Calculated properties

F diffusion along the coherent interface of Ir(111) with Ru(0001), 1:1 surface cells in registry, relative rotation 0°, ruthenium strained by 0.5% and 0.5% | DFT (r2SCAN) (remark: this method missed its lab check; an idealized interface) | migration energy of the F–vacancy pair on Ir sites along [-101]: 2.47 eV | migration energy of the F–vacancy pair on Ir sites along [1-21]: 2.47 eV | E_m of interstitial F along [-101]: 1.13 eV | E_m of interstitial F along [1-21]: 1.13 eV